Computed values

Sn2Sc2O7 (Fd-3m); rigid-ion Morse (force field); shear modulus (Hill average): 95.86 GPa; Young's modulus (Hill average): 239.0 GPa; elastic constant C11: 342.9 GPa; elastic constant C12: 64.50 GPa; elastic constant C44: 74.38 GPa; Poisson's ratio (Hill average): 0.247
Sn5MgO6 (P4mm), +2% (001) biaxial strain, out-of-plane dimension fixed; MACE-MPA-0+D3(BJ) (machine-learned potential); energy relative to the unstrained cell: 7.641 meV/atom; mean in-plane stress, positive in tension: 3.253 GPa
Sn2S3Se (C2/m); r2SCAN+D3(BJ) (remark: doubtful); mean electron effective mass: 0.38 electron masses
B7NSb6 (I-4m2); GGA-PBEsol; volume: 16.1 Å³ per atom